First-principles data

| Crystal | Space group | System | lab value | Functional | Work function [eV] |
|---|---|---|---|---|---|
| C14 TaMn₂(213̄0) surface | - | - | - | r²SCAN | 4.06 |
| orthorhombic TmPt₂Si(201) surface | Pnma | - | - | r²SCAN | 4.22 |
| monoclinic MgHf₅N₆(131) surface | C2/m | - | - | r²SCAN | 1.94 |
| Ta4Ga2N | Pbam | (041) surface | - | r²SCAN+rVV10 | 4.16 |
| Sc5Rh2Ga4 | Pbam | (100) surface | - | r²SCAN | 3.51 |
| orthorhombic Mg₂IrGa₃(110) surface | Cmcm | - | - | r²SCAN | 4.00 |
| orthorhombic YPdCd₂(131) surface | Cmcm | - | - | r²SCAN | 3.70 |
| 1T-silicon ditelluride(101̄1) surface | - | - | - | vdW-DF3-opt2 | 5.29 |
| rhombohedral Y₃C(0001) surface | R3̄m | - | - | r²SCAN+D4 | 3.63 |
| rutile ruthenia(110) surface | - | - | RuO2 (P42/mnm): work function = 5.1 eV | r²SCAN | 5.68 |
| Ta2VB4 | Immm | (001) surface | - | PBEsol | 4.38 |
| orthorhombic Sc₄Sb₃S(201) surface | Cmmm | - | - | r²SCAN+rVV10 | 3.91 |